Q: What does hybrid DFT (HSE06) give for the neutral vanadium vacancy in tetragonal VOF (P4₁2₁2) (24-atom cell, from the pure elements) (remark: doubtful: it includes the strain energy of another functional's geometry)?
A: The defect formation enthalpy ΔH_f is 6.4 eV.

Task: estimate the hybrid DFT (HSE06) result for tetragonal VScLaAsO₈ (I4̄m2).
Answer: energy at which optical absorption first reaches 10 per micrometre 5.367 eV, reflectance (589 nm) 10.23 %, index of refraction n for 589 nm light 1.941, optical constant k at λ = 589 nm 0.000, index of refraction n for 193 nm light 2.311 and optical constant k at λ = 193 nm 0.631

Task: estimate the MS-B86bl result for Ti5B6 (Cmmm) (remark: doubtful: the average over energy may be far from the value at the Fermi level itself, and can even change the other way).
Answer: electronic density of states near the Fermi level (within about 0.4 eV) 0.442 states/eV per atom

Task: estimate the DFT-LDA result for a Bi atom occupying a Mg lattice site in wurtzite-derived MgGeN₂ (1 in 8).
Answer: net μ_spin per cell 0.999 Bohr magnetons and largest single-site spin moment (m_max) 0.391 Bohr magnetons